NbAu<sub>2</sub> [P6/mmm]; PBEsol+SOC; formation energy per atom -0.24 eV/atom
Zr<sub>3</sub>C<sub>2</sub>N [P-3m1]; DFT-LDA (remark: doubtful: it includes the strain energy of another functional's geometry); formation energy per atom -1.40 eV/atom
V<sub>2</sub>Si [I4/mcm]; SevenNet-l3i5 (machine-learned potential); formation energy per atom -0.43 eV/atom
SrHOBr [P6<sub>3</sub>mc]; SCAN+rVV10; formation energy per atom -2.31 eV/atom
V<sub>3</sub>Mn [P4/mmm]; RPA@r²SCAN; formation energy per atom -0.17 eV/atom
Pb5SSe3Te [I4mm]; r2SCAN meta-GGA; formation energy per atom -0.62 eV/atom
Na<sub>2</sub>HgSe<sub>2</sub> [I4/mmm]; r²SCAN+D3(BJ); formation energy per atom -0.87 eV/atom
TlInZnSiTe4 [I222]; BEEF-vdW; formation energy per atom -0.27 eV/atom
Zr<sub>3</sub>CoZn<sub>2</sub> [P4/mmm]; GGA-PBEsol (remark: not the ground state; doubtful); formation energy per atom -0.29 eV/atom
Ta<sub>2</sub>MoLi [P4/mmm]; optB88-vdW; formation energy per atom 0.21 eV/atom
Ba<sub>3</sub>Sr<sub>3</sub>B<sub>2</sub>P<sub>2</sub>O<sub>6</sub> [P-6m2]; r2SCAN meta-GGA; formation energy per atom -2.52 eV/atom
Sr<sub>4</sub>Bi<sub>2</sub>O [I4mm]; HSE06 hybrid DFT (remark: doubtful: it includes the strain energy of another functional's geometry); formation energy per atom -1.60 eV/atom
Ba4Cu3Au [P-6m2]; r2SCAN meta-GGA; formation energy per atom -0.22 eV/atom
dizinc stannate [Imma]; N12; formation energy per atom -1.43 eV/atom
Ti3Ru3BP2 [P-62m]; PET-OMat-S (machine-learned potential); formation energy per atom -0.94 eV/atom
ZrTiC [Pmmn]; r2SCAN meta-GGA; formation energy per atom -0.74 eV/atom
SrBaZnN<sub>2</sub> [I4mm]; PBEsol+D3(BJ) (remark: doubtful: it includes the strain energy of another functional's geometry); formation energy per atom -0.60 eV/atom
HfZr<sub>5</sub>In<sub>3</sub>N<sub>3</sub> [Cm]; GGA-PBEsol; formation energy per atom -1.19 eV/atom
CaZnAl [C2/m]; WC; formation energy per atom -0.32 eV/atom
PtZr<sub>2</sub>S<sub>3</sub>Te<sub>3</sub> [Cm]; r²SCAN+rVV10+SOC (remark: doubtful: it includes the strain energy of another functional's geometry); formation energy per atom -1.05 eV/atom
Ta<sub>2</sub>V<sub>3</sub>Re [R-3m]; GGA-PBEsol; formation energy per atom -0.28 eV/atom
Al<sub>4</sub>AsSb<sub>3</sub> [P3m1]; BEEF-vdW; formation energy per atom -0.20 eV/atom
Ca<sub>2</sub>Pd<sub>3</sub> [Immm]; r2SCAN meta-GGA; formation energy per atom -0.70 eV/atom
Ba<sub>3</sub>LaO<sub>4</sub> [I4/mmm]; OFR2 (remark: doubtful: it includes the strain energy of another functional's geometry); formation energy per atom -2.72 eV/atom